Simulation summary

| compound | symmetry | system | theory | remark | result |
|---|---|---|---|---|---|
| CuAl7 | P2/m | neutral Cu(Al) (site 5 of 5), 32-atom cell, Cu-rich | DFT (LDA) | doubtful: it includes the strain energy of another functional's geometry | formation energy -0.2 eV |
| AlP | Imm2 | Te substituting for P, under +0.8% of biaxial strain in the (110) plane, 1 in 16 | WC | doubtful: it includes the strain energy of another functional's geometry | substitution energy 1.3 eV |
| Te2GeO6 | P21/c | (010) surface, 13.7 Å film | HSE06@PBE | - | electron affinity 3.8 eV |
| HgMg4ZnS4Se2 | Cm | Bi substituting for S (site 1 of 4), 1 in 8 | DFT (r2SCAN) | - | net spin moment of the cell 1 μB; largest spin moment on one atom 0.200 μB |
| SrZn2Si2 | Imm2 | - | DFT-PBE | without LO-TO splitting | highest zone-center phonon 320 cm⁻¹ |
| D03 FeCo3 | - | - | MEAM (force field) | - | volume 11 Å³ per atom |
| ScGaAl2P4 | P4/mmm | (110) face, 10.3 Å film | DFT (r2SCAN) | - | work function 4.7 eV |
| MgZn4CdO6 | C2 | - | SevenNet-0+D3(BJ) (machine-learned potential) | - | formation energy -1.6 eV per atom |